{"formula": "orthorhombic ScCoRhSn", "sg": "Pmmm", "xc": "AM05", "net magnetic moment [μB per atom]": 0.18}
{"formula": "monoclinic Ti₃Co₄Ag", "sg": "C2/m", "xc": "PBEsol+DMFT", "largest lasting moment of a d shell in the paramagnet [μB]": 0.244, "largest instantaneous moment of a d shell [μB]": 1.618, "mass enhancement of the quasiparticles": 1.405}